Computed values

orthorhombic SrPtIn2 (space group Cmcm, orthorhombic), r2SCAN cell and atomic positions, with b > c > a / HSE06 / ρ₀λ product along a (constant mean free path approximation): 19.4 ×10⁻¹⁶ Ω m² / b-axis ρ₀λ figure of merit in the constant-mean-free-path approximation: 26.1 ×10⁻¹⁶ Ω m² / ρ₀λ product along c (constant mean free path approximation): 14.0 ×10⁻¹⁶ Ω m² / ρ·λ (constant-MFP model, with ρ taken as 3/Tr σ): 18.6 ×10⁻¹⁶ Ω m²
an isolated pair of neutral He and V atoms, lowest electronic state found, positive if the V end is positive / scalar-relativistic r2SCAN / dipole moment at R = 2 Å: -1.08 D / dipole moment at R = 2.2 Å: -0.96 D / dipole moment at R = 2.4 Å: -0.79 D
monoclinic HfO2 (space group P21/c), Se on O's site, on the O site with 4 Hf neighbours at a mean 2.20 Å, net spin 0 μB at charge +6 and 1 μB at charge +5, in a metastable form at charge +6 / HSE06 (remark: it has rearranged away from the named sites; one charge is never the lowest (negative U); an unsure charge correction; the carrier changes its orbital on the way; one vibration describes it poorly; the host also self-traps holes; such barriers missed their lab check, and real ones can be far lower) / classical thermal barrier for hole capture from the 1D configuration-coordinate model, starting charge state +5: 0.46 eV / E_b (Marcus), hole capture, q = +5: 0.36 eV
diamond-cubic Ge (space group Fd-3m, cubic), Na_i center, charge state +1 / PBEsol (partly with r2SCAN force constants) + T-matrix (remark: not checked against measurements; the host's gap nearly or wholly closes in this functional) / phonon-scattering resonance frequency f_res: 3.3 THz
zinc-blende GaAs (space group F-43m), Ca on Ga's site / r2SCAN / nearest-neighbor Ca-As distance (charge state +1): 2.76 angstrom / distance of the Ca atom from the lattice site, charge +1: 1.14 angstrom / nearest-neighbor Ca-As distance (charge state 0): 2.70 angstrom / distance of the Ca atom from the lattice site, charge 0: 0.80 angstrom / nearest-neighbor Ca-As distance (charge state -1): 2.66 angstrom / distance of the Ca atom from the lattice site, charge -1: 0.34 angstrom
an adlayer of AlCl on Al/Co-terminated CoAl(110), 0.91 nm² cell / optB88-vdW//rev-vdW-DF2 (remark: not checked against measurements) / mean adsorption energy per adsorbate at 1.1 per nm² (negative values mean binding): -2.92 eV / mean adsorption energy per adsorbate at 6.6 per nm² (negative values mean binding): -3.02 eV / mean adsorption energy per adsorbate at 7.7 per nm² (negative values mean binding): -3.01 eV / mean adsorption energy per adsorbate at 8.8 per nm² (negative values mean binding): -2.90 eV / mean adsorption energy per adsorbate at 9.9 per nm² (negative values mean binding): -2.63 eV
TiN(100) (clean surface), reaction HfCl4 → HfCl3* + Cl* at a full inhibitor layer of butylphosphonic acid (bound by BuPO3H2 → PC4H10O3* + ½ H2; 5.6 per nm²), supercell area of 1.78 nm² / rev-vdW-DF2//r2SCAN+rVV10 (remark: not checked against measurements; from a constrained structure, not a true saddle) / E_TS relative to the separated reactants: 7.56 eV / ΔE‡ shift of the TS level by the inhibitor (inhibited − uninhibited, best site on each): 9.22 eV
gaseous SiCl(SH), name: chloro(sulfanyl)silicon / ωB97X-D3(BJ) / zero-point energy: 0.320 eV
an isolated pair of neutral F and Cd atoms, lowest electronic state found, head-on collision, by centre-of-mass energy / scalar-relativistic Hartree-Fock (remark: not checked against measurements) / internuclear separation at closest approach for E = 1 eV: 1.608 angstrom / internuclear separation at closest approach for E = 3 eV: 1.526 angstrom / internuclear separation at closest approach for E = 10 eV: 1.371 angstrom / internuclear separation at closest approach for E = 30 eV: 1.176 angstrom / internuclear separation at closest approach for E = 100 eV: 0.917 angstrom / internuclear separation at closest approach for E = 300 eV: 0.688 angstrom
isolated system of one neutral helium atom and one neutral technetium atom, lowest electronic state found, relative to the separated-atom limit / scalar-relativistic CCSD(T) (remark: not checked against measurements) / pair interaction energy at an interatomic distance of 0.7 Å: 70.36 eV / pair interaction energy at an interatomic distance of 0.8 Å: 43.52 eV / pair interaction energy at an interatomic distance of 0.9 Å: 27.46 eV / pair interaction energy at an interatomic distance of 1 Å: 17.45 eV / pair interaction energy at an interatomic distance of 1.1 Å: 11.16 eV / pair interaction energy at an interatomic distance of 1.2 Å: 7.235 eV
the reaction Ir(CH2CHCH2)3* → Ir(CH2CHCH2)2* + CH2CHCH2* on Ir(111) / r2SCAN+rVV10//rev-vdW-DF2 (remark: the same calculation in rev-vdW-DF2 missed its lab check; only an estimate, as no saddle converged) / activation barrier relative to the adsorbed reactant: 0.01 eV / transition-state energy relative to the gas-phase reactant: -1.70 eV
amorphous In-Zn oxide (In:Zn = 1:1), O atom (bonded to 2 In and 2 Zn at 2.08 to 2.21 Å), defect-free, quenched sample 3 / r2SCAN (remark: such values missed their lab check; a learned potential made the glass) / electric quadrupole coupling constant C_Q of the O-17 nucleus: 1.55 MHz / η (EFG): 0.38
bare W(110), reaction TaCl5 → TaCl5* (between the inhibitors) at a full inhibitor layer of (dimethylamino)trimethylsilane (bound by SiMe3(NMe2) → SiC5H14N* + ½ H2; 2.0 per nm²), 1.48 nm² cell / optB88-vdW//r2SCAN+rVV10 (remark: not checked against measurements; the inhibitors move aside, over an unknown barrier) / reaction energy from the separated reactants to the adsorbed products: -2.91 eV
SiOCH model surface of methylated a-SiO2 (2.8 Si-CH3/nm², 1.4 OH/nm²), WF6 adsorbed, cell footprint 1.45 nm², gas pressure set to 10 Pa / transition-state theory on r2SCAN+rVV10 (remark: not checked against measurements; one patch of a glass that a learned potential made; the slab may have a lower form) / common logarithm of the fraction of sites occupied by the intact molecule at equilibrium at 250 °C, disregarding reactions: -7.5
second intermediate in the aqueous cleavage of the Ge-Si bond of GeH(GeH3)(SiH3)-SiH3 (a cluster model of SiGe) by F⁻, 3 further explicit waters, etchant at 1 mol/L, direct path with no adduct; at this point: with the bond broken and a new group on the center / B3LYP-D4/C-PCM / Ge(central)–Si(leaving) bond length: 4.357 angstrom
In-Ga-Zn oxide (amorphous, 10:1:1 metal atomic ratio), 12 non-hydroxyl O atoms (those within 4 Å of the defect) at interstitial H (charge -1; as a hydroxyl; nearest metals In at 2.6 Å, Ga at 2.7 Å, In at 2.7 Å, In at 2.7 Å and In at 2.8 Å) / r2SCAN (remark: not checked against measurements; a learned potential made the glass; it may ionize in a larger cell; metals trap two of the electrons, and in HSE06 such forms are almost never as stable as charge +1; without the cell's charged background, about 0.2 eV higher per unit of positive charge) / average O 1s XPS binding-energy shift (initial-state approximation, referenced to the same atoms without the defect): 0.07 eV